formula  space group  system  method  wavenumber of the lowest-lying optical phonon at the Brillouin zone centre (negative if imaginary) [1/cm]
RuAl7  Cmmm  -  PBEsol  119.8
Ti2RhPtGa2  P-6m2, hexagonal  (0001) in-plane biaxial strain of +0.8%  PBEsol  38.93